First-principles data

We ran r2SCAN+rVV10 on the YSi$_{2}$(001) (I4$_{1}$/amd)/La$_{2}$Sn$_{2}$O$_{7}$(100) (Fd$\bar{3}$m) interface and found that its minimum interfacial distance is 1.65 Å and its interface dipole Δ is -0.45 eV.

We ran r2SCAN+rVV10 on the NbP(001) (I4$_{1}$md)/Ba$_{3}$W$_{2}$O$_{9}$(11$\bar{2}$0) (R$\bar{3}$c) interface and found that its minimum interfacial distance is 2.96 Å and its interface dipole Δ is 0.66 eV.

When the Ga$_{2}$AsP(001) (P$\bar{4}$m2) [zincblende (100)]/Bi$_{2}$GeO$_{5}$(100) (Cmc2$_{1}$) interface is calculated with r2SCAN+rVV10, the minimum interfacial distance is 1.59 Å.

When the CuS(0001) (P6$_{3}$/mmc)/BaH$_{2}$(100) (Pnma) interface is calculated with r2SCAN+rVV10, the minimum interfacial distance is 1.57 Å and the interface dipole Δ is 1.14 eV.

When the Nb$_{4}$O$_{5}$(201) (P4$_{2}$/nmc)/CuS(0001) (P6$_{3}$/mmc) interface is calculated with r2SCAN+rVV10, the minimum interfacial distance is 2.30 Å and the Φ(Nb$_{4}$O$_{5}$) − Φ(CuS) is -1.75 eV.

We ran r2SCAN+rVV10 on R3m NiS(11-20) on Pna21 MgSiN2(010) and found that its minimum interfacial distance is 1.70 Å and its interface dipole Δ is 0.69 eV.

When P-62m TaN(10-10) on F-43m AlAs(110) is calculated with r2SCAN+rVV10, the minimum interfacial distance is 2.01 Å and the interface dipole Δ is 0.27 eV.

We ran r2SCAN+rVV10 on the Cr(111) (Im$\bar{3}$m)/Ti$_{2}$AlC(0001) (P6$_{3}$/mmc) interface and found that its minimum interfacial distance is 2.50 Å.

We ran r2SCAN+rVV10 on the Sr$_{3}$GeO(010) (Pnma)/SiC(100) (F$\bar{4}$3m) interface and found that its minimum interfacial distance is 1.61 Å.

We ran r2SCAN+rVV10 on the ThOSe(001) (P4/nmm)/BP(100) (F$\bar{4}$3m) interface and found that its minimum interfacial distance is 3.33 Å.

When P-62m TaN(10-10) on P3121 BeF2(10-10) is calculated with r2SCAN+rVV10, the minimum interfacial distance is 1.66 Å.

We ran r2SCAN+rVV10 on the CuS(0001) (P6$_{3}$/mmc)/Al$_{5}$C$_{3}$N(0001) (P6$_{3}$/mmc) interface and found that its minimum interfacial distance is 2.11 Å and its interface dipole Δ is 1.43 eV.

When the InP(100) (F$\bar{4}$3m)/BeO(10$\bar{1}$0) (P6$_{3}$mc) interface is calculated with r2SCAN+rVV10, the minimum interfacial distance is 2.21 Å.

We ran r2SCAN+rVV10 on the NiS(11$\bar{2}$0) (R3m)/GdVO$_{4}$(110) (I4$_{1}$/amd) interface and found that its minimum interfacial distance is 2.09 Å and its interface dipole Δ is 0.13 eV.

When R-3m As(0001) on I-42d SiO2(101) is calculated with r2SCAN+rVV10, the minimum interfacial distance is 3.03 Å and the interface dipole Δ is 0.10 eV.

We ran r2SCAN+rVV10 on the CuS(0001) (P6$_{3}$/mmc)/HfS$_{2}$(0001) (P$\bar{3}$m1) interface and found that its minimum interfacial distance is 2.39 Å and its interface dipole Δ is -0.11 eV.

When P63/mmc CuS(0001) on Pmc21 InGaN2(010) [wurtzite (10-10)] is calculated with r2SCAN+rVV10, the minimum interfacial distance is 2.00 Å and the interface dipole Δ is 0.91 eV.

We ran r2SCAN+rVV10 on F-43m BN(100) on I-42d CuBS2(101) and found that its minimum interfacial distance is 1.96 Å.

When the HfSiO$_{4}$(101) (I4$_{1}$/amd)/C(100) (Fd$\bar{3}$m) interface is calculated with r2SCAN+rVV10, the minimum interfacial distance is 1.23 Å.

We ran r2SCAN+rVV10 on the CuS(0001) (P6$_{3}$/mmc)/Rb$_{2}$Se(111) (Fm$\bar{3}$m) interface and found that its minimum interfacial distance is 3.26 Å and its interface dipole Δ is 2.59 eV.

When the TaN(10$\bar{1}$0) (P$\bar{6}$2m)/Cu$_{2}$MgSiS$_{4}$(110) (Pmn2$_{1}$) interface is calculated with r2SCAN+rVV10, the minimum interfacial distance is 1.91 Å and the interface dipole Δ is 0.51 eV.

We ran r2SCAN+rVV10 on the CuBS$_{2}$(101) (I$\bar{4}$2d)/SiO$_{2}$(10$\bar{1}$0) (P3$_{2}$21) interface and found that its minimum interfacial distance is 1.33 Å.

We ran r2SCAN+rVV10 on the NbP(001) (I4$_{1}$md)/Sr$_{2}$Ta$_{2}$O$_{7}$(010) (Cmcm) interface and found that its minimum interfacial distance is 3.05 Å and its interface dipole Δ is 0.03 eV.

When the TaP(001) (I4$_{1}$md)/CaMg$_{2}$Bi$_{2}$(0001) (P$\bar{3}$m1) interface is calculated with r2SCAN+rVV10, the minimum interfacial distance is 2.58 Å.